{"compound": "P2SSe2", "space_group": "R-3m", "system": "on the lattice of As2SSe2", "method": "rVV10", "computed band gap [eV]": 0.0}